crystal & symmetry & functional & remark & result \\
\hline
Ca1 O2 V1 & R-3m & r2SCAN+U & - & MFP above which phonons contribute half of κL at room temperature from the Boltzmann transport equation with r²SCAN+U 50.4 nm; four-phonon scattering fraction for heat-carrying modes at room temperature from the Boltzmann transport equation with r2SCAN+U 5.4 % \\
CaV2O5 & Pmmn & Boltzmann equation in the hybrid HSE06 & without scattering by spins & κL anisotropy (max/min) at room temperature from the HSE06 phonon BTE 1.94; smallest principal value of the HSE06 BTE lattice thermal conductivity tensor at room temperature 3.61 W/m-K; average lattice thermal conductivity at room temperature from the Boltzmann transport equation (HSE06) 5.49 W/m-K; isotropically averaged κph for 20 nm grains at room temperature at the HSE06 level 3.32 W/m-K \\